Calculated properties

Q: What does PBE+D3(BJ) give for GaInTe2 (R3m)?
A: The mean atomic volume is 32 Å³ per atom.